DFT results

BaSrZrTiO6 [F-43m], neutral O vacancy, 30-atom cell, from the pure elements by PBEsol => formation energy 6.04 eV
orthorhombic Si$_4$CGe$_3$ [Amm2, orthorhombic], neutral interstitial Ge (Ge$_{\mathrm{i}}$), 32-atom cell, chemical potentials of the pure elements by PBEsol => formation energy 0.13 eV
trigonal AlTaHfC [P$\bar{3}$m1, trigonal], neutral C vacancy (VC) (next to 6 Ta), 32-atom cell, chemical potentials of the pure elements by PET-OMAD-S (machine-learned potential) => formation energy 2.75 eV
stishovite (SiO$_2$), neutral O vacancy (VO), O-rich limit, 24-atom supercell by WC (remark: doubtful: it includes the strain energy of another functional's geometry) => formation energy 6.53 eV
orthorhombic TaScB$_4$ [Pmmm, orthorhombic], neutral B vacancy (VB) (site 2 of 2), 24-atom cell, chemical potentials of the pure elements by PBEsol => formation energy 3.29 eV
monoclinic AlGa$_2$PAs$_2$ [Pm, monoclinic], neutral antisite As on the P sublattice (AsP) (next to 3 Al and 1 Ga), 24-atom cell, chemical potentials of the pure elements by LDA (remark: doubtful: it includes the strain energy of another functional's geometry) => formation energy 0.21 eV
cubic Ru$_3$Sb [Pm$\bar{3}$m, cubic], neutral Ru vacancy (VRu), Sb-rich limit, 32-atom supercell by PBEsol => formation energy 0.91 eV
β-Ga$_2$Se$_3$ [Cc, monoclinic], neutral Ga vacancy (VGa) (site 1 of 2), Ga-rich limit, 30-atom supercell by PET-OMat-S (machine-learned potential) => formation energy 2.72 eV
Hf2Ti2CN3 [R-3m], neutral C vacancy, 32-atom cell, from the pure elements by MACE-MPA-0 (machine-learned potential) => formation energy 1.68 eV
bridgmanite (MgSiO3) [Pnma], neutral Mg vacancy, 40-atom cell, from the pure elements by LDA => formation energy 8.81 eV
triclinic Sb$_4$SeTe$_5$ [P1, triclinic], neutral antisite Sb on the Te sublattice (SbTe) (site 1 of 5), 30-atom cell, chemical potentials of the pure elements by SCAN (remark: doubtful: it includes the strain energy of another functional's geometry) => formation energy 0.36 eV
γ-Ge3N4 [Fd-3m], neutral N vacancy, 28-atom cell, N-rich by PET-MAD-S 1.6 (machine-learned potential) => formation energy 2.21 eV
alpha-SnO [P4/nmm], neutral O vacancy, 32-atom cell, O-rich by r2SCAN+rVV10 => formation energy 4.36 eV
monoclinic GeSi$_6$ [Cm, monoclinic], neutral Si vacancy (VSi) (site 1 of 12), Si-rich limit, 42-atom supercell by PET-OMat-S (machine-learned potential) => formation energy 2.69 eV
tetragonal CuYLaO$_4$ [I4mm, tetragonal], neutral interstitial Y (Y$_{\mathrm{i}}$), 35-atom cell, chemical potentials of the pure elements by PBEsol (remark: doubtful) => formation energy -1.69 eV
rhombohedral NbTaCN [R3m, rhombohedral], neutral interstitial O atom (O$_{\mathrm{i}}$), 28-atom cell, chemical potentials of the pure elements by r2SCAN => formation energy 0.50 eV
Hf2Ge [I4/mcm], neutral Hf vacancy, 24-atom cell, Hf-rich by revPBE (remark: doubtful: it includes the strain energy of another functional's geometry) => formation energy 3.66 eV
LiPdGa2 [Fm-3m], neutral Pd vacancy, 32-atom cell, from the pure elements by PBEsol => formation energy 2.34 eV
rock-salt ZrN, neutral N vacancy (VN), Zr-rich limit, 32-atom supercell by PBE (remark: doubtful: it includes the strain energy of another functional's geometry) => formation energy -0.35 eV
simple cubic Ge, neutral monovacancy (VGe), 32-atom cell, chemical potentials of the pure elements by LDA (remark: doubtful) => formation energy 0.67 eV [expt.: Ge (Fd-3m): vacancy formation energy 2.01 eV]
rock-salt LaSb, neutral Sb vacancy (VSb), Sb-rich limit, 32-atom supercell by MACE-MPA-0 (machine-learned potential) => formation energy 2.66 eV
orthorhombic ZrHf$_3$O$_8$ [Amm2, orthorhombic], neutral Hf vacancy (VHf) (site 2 of 2), 24-atom cell, chemical potentials of the pure elements by SCAN (remark: doubtful: it includes the strain energy of another functional's geometry) => formation energy 18.85 eV
orthorhombic Ti$_2$La$_2$O$_7$ [Cmc2$_1$, orthorhombic], neutral La vacancy (VLa) (7-fold site), 44-atom cell, chemical potentials of the pure elements by SevenNet-0 (machine-learned potential) => formation energy 11.90 eV
monoclinic NbHf$_3$TiC$_5$ [Cm, monoclinic], neutral Hf vacancy (VHf) (site 3 of 3), 30-atom cell, chemical potentials of the pure elements by PET-OMat-S (machine-learned potential) => formation energy 8.60 eV
NASICON-type Ti$_4$CaP$_6$O$_{24}$, neutral Ti vacancy (VTi) (site 1 of 2), 35-atom cell, chemical potentials of the pure elements by PBEsol => formation energy 17.22 eV
alpha-Ga$_2$O$_3$ [R$\bar{3}$c, rhombohedral], neutral interstitial O (O$_{\mathrm{i}}$), Ga-rich limit, 40-atom supercell by PBE (remark: doubtful: it includes the strain energy of another functional's geometry) => formation energy 6.31 eV
tetragonal CuO [P4$_2$/mmc, tetragonal], neutral O vacancy (VO), Cu-rich limit, 32-atom supercell by PET-MAD-S 1.6 (machine-learned potential) => formation energy 0.83 eV
trigonal Cd$_4$SSe$_2$Te [P3m1, trigonal], neutral S vacancy (VS), 32-atom cell, chemical potentials of the pure elements by PBEsol (remark: doubtful: it includes the strain energy of another functional's geometry) => formation energy 3.40 eV
lautite (CuAsS), neutral interstitial Ar atom (Ar$_{\mathrm{i}}$), 24-atom cell, chemical potentials of the pure elements by r2SCAN => formation energy 3.56 eV
cubic HfSiO$_4$ [F$\bar{4}$3m, cubic], neutral Hf vacancy (VHf), 24-atom cell, chemical potentials of the pure elements by SevenNet-0 (machine-learned potential) => formation energy 18.18 eV
hexagonal Pd$_3$Mg$_2$O$_8$ [P6$_3$mc, hexagonal], neutral Mg vacancy (VMg) (6-fold site), 26-atom cell, chemical potentials of the pure elements by LDA (remark: doubtful: it includes the strain energy of another functional's geometry) => formation energy 8.08 eV
TiHfTe$_4$, neutral Hf vacancy (VHf) in a sheet, 36-atom cell, chemical potentials of the pure elements by PBEsol (remark: doubtful) => formation energy 4.12 eV